Compound & Symmetry & measured & Theory & Result \\
\hline
Al$_2$(PO$_4$)(OH)$_3$ & C2/m, #12 & refractive index 1.576 (augelite, at 589 nm, single listed value), size of the birefringence 0.014 (augelite, single crystal, at 589 nm) & r2SCAN shifted to the HSE06 gap & RI (long-wavelength limit) 1.55; optical dielectric constant 2.41; 589 nm refractive index 1.56; optical birefringence (λ → ∞) 0.020; birefringence at a wavelength of 589 nm 0.020; Abbe number V$_d$ 93 \\
HfPd6Cu & P4/mmm & - & r²SCAN & real part of the dielectric constant at a wavelength of 633 nm 8.6; Im(ε) at 633 nm 19 \\